Calculated properties

When zinc blende AlN with Sc on 45.8% of the cation sites (stress-free, one quasi-random Al26Sc22N48 cell) is calculated with HSE06 on r2SCAN+rVV10 geometries (remark: not checked against measurements), the valence band edge relative to the wurtzite VBM, with levels aligned at the anions is -0.33 eV and the conduction band edge position relative to the wurtzite conduction band edge, aligned at the anions is -0.54 eV.
When the gas-phase reaction WF4 + SiH4 → WHF3 + SiH3F is calculated with CCSD(T)//PBE0-D3(BJ) (remark: not checked against measurements; the products need a change of spin; oxidative addition wasn't searched), the enthalpy of activation, ΔH‡, at T = 298 K for a single step, with separated reactants as the zero of enthalpy is 63.8 kJ mol⁻¹.
When gaseous SiHCl3 (name: trichlorosilane (TCS)) is calculated with B2GP-PLYP-D3(BJ)//ωB97X-D3(BJ) (remark: not checked against measurements), the E(neutral) − E(anion) at the anion's equilibrium geometry is 2.64 eV.
We ran HSE06 ΔSCF on r2SCAN geometries on an O atom (neighbours Ga at 1.79 Å (which has 4 O), Ga at 1.88 Å (4 O), Ga at 1.91 Å (5 O)) in amorphous Ga-Zn-O with Ga:Zn = 5:1 (pristine, quenched model 2) (remark: not checked against measurements; a learned potential made the glass) and found that its O 1s core-level binding energy shift relative to the O average in the defect-free film is 0.86 eV.